DFT results

When the calcium manganese sulfide Ca15MnS16 (Im-3m) is calculated with r²SCAN, the volumetric mass density is 2.67 g/cm³, the energy above the lowest-energy combination of other phases is 16 meV atom⁻¹ and the atomisation energy per atom is 4.92 eV/atom. When the calcium cobalt silicide CaCo2Si2 (I4/mmm) is calculated with r2SCAN+rVV10, the volumetric mass density is 4.85 g/cm³, the energy above the lowest-energy combination of other phases is -45 meV atom⁻¹, the atomisation energy per atom is 4.92 eV/atom and the electronic density of states at the Fermi level N(EF) is 0.32 per eV per atom. We ran r2SCAN+rVV10 on Sc3AlO (Pm-3m) and found that its volumetric mass density is 3.56 g/cm³, its energy above the lowest-energy combination of other phases is -43 meV atom⁻¹, its atomisation energy per atom is 5.44 eV/atom and its electronic density of states at the Fermi level N(EF) is 0.63 per eV per atom. When CsCl-type ScAu is calculated with r²SCAN, the volumetric mass density is 10.37 g/cm³, the energy above the lowest-energy combination of other phases is -51 meV atom⁻¹, the atomisation energy per atom is 4.58 eV/atom and the electronic density of states at the Fermi level N(EF) is 0.59 per eV per atom. When intermetallic ScAu2Ga (Fm-3m) is calculated with r²SCAN, the volumetric mass density is 11.93 g/cm³, the atomisation energy per atom is 4.06 eV/atom and the electronic density of states at the Fermi level N(EF) is 0.41 per eV per atom. In experiments on VB2 (P6/mmm), the density is 5.1 g/cm³ (hexagonal, theoretical density) and the cohesive energy is 6.43 eV per atom (hexagonal, atomization energy from thermochemical data at 298 K). When AlB2-type VB2 is calculated with r2SCAN+rVV10, the volumetric mass density is 5.20 g/cm³, the atomisation energy per atom is 6.61 eV/atom and the electronic density of states at the Fermi level N(EF) is 0.392 per eV per atom. When the sodium lutetium gold sulfide Na7Lu8AuS16 (Cm) (no spin) is calculated with HSE06, the volumetric mass density is 5.33 g/cm³. When the hafnium silicide HfSi31 (I-43m) is calculated with HSE06, the volumetric mass density is 2.64 g/cm³.